DFT results

## orthorhombic SnGeSi4(010) slab (Imm2, No. 44), 8.0 Å film, hydrogen-capped
HSE06@PBE results
electron affinity χ: 3.30 eV

## CoNiSnSi (P4mm), (110) surface, 4.5 Å film
LDA results
calculated electronic band gap: 0.00 eV